compound; symmetry; case; theory; remark; result
Fe7Ni; Pmmm; -2.25% biaxial strain parallel to (001); DFT (r2SCAN); -; "density of states within about 0.2 eV of the Fermi energy 0.515 states/eV per atom; spin polarization around the Fermi energy -49.68 %; largest local magnetic moment (spin contribution) 3.005 Bohr magnetons; energy relative to the unstrained structure 13.06 meV/atom; ⟨σ∥⟩ (tension positive) -8.634 GPa"
Ni3N; P6322; +3% biaxial strain in the (10-10) plane; hybrid DFT (HSE06); -; atomic volume 10 Å^3/atom
RhNiAl; Fmmm; -; DFT (r2SCAN); -; density of states within about 0.2 eV of the Fermi energy 0.616 states/eV per atom
ordered SnS0.75Te0.25; Amm2; lattice parameters set to Pb4S3Te values; hybrid DFT (HSE06); -; theoretical energy band gap 0.3 eV
C15 NbCo2; -; -; hybrid DFT (HSE06); -; density of states within about 0.2 eV of the Fermi energy 0.810 states/eV per atom
Cd2Zn4S5Te; P3; -; DFT (PBEsol); -; electron effective mass m* 0.14 m_0
LuAuOS; Cmme; -; SevenNet-0 (machine-learned potential); -; ΔHf -1.9 eV per atom
Pt9AuSn2; P4/mmm; +3% biaxial strain parallel to (001); HSEsol; -; theoretical energy band gap 0.0 eV
Mo4Ag; I4/m; -; DFT (r2SCAN); -; ΔHf 0.4 eV per atom
RbAgC2; P42/mmc; on the lattice of CsAgC2; DFT (PBEsol); -; 50th-percentile optical transition energy 5.475 eV
ordered TiCoSi0.5Ge0.5; Pm; Pm configuration, 58% heteroatomic pairs; PET-OMat-S (machine-learned potential); -; ΔHf -0.7 eV per atom
BaPd2Al5; Immm; -; mBEEF; -; density of states within about 0.2 eV of the Fermi energy 0.323 states/eV per atom
CaSn2Te3; P-3m1; -; DFT (r2SCAN); -; electron effective mass m* 0.19 m_0
BiZnPTe; R-3m; -; HSE06+D3; -; "cell parameter a 4.132 Å; c 41.79 Å; mass per unit volume 6.982 g/cm^3; mean distance to the closest neighbouring atom 2.733 Å; smallest first-neighbour distance of bismuth 2.985 Å; longest Bi–neighbour distance in the first coordination sphere 3.070 Å"
W2Co3PtNi2; Pmm2; -; OFR2; doubtful: it includes the strain energy of another functional's geometry; ΔHf 0.0 eV per atom
NaSbTe2; R3m; -; DFT (PBEsol); -; atomic volume 31 Å^3/atom